Simulation summary

1. manganese titanium oxide (MnTiO4) (Cmmm): HSE06 hybrid DFT calculated energy band gap 1.74 eV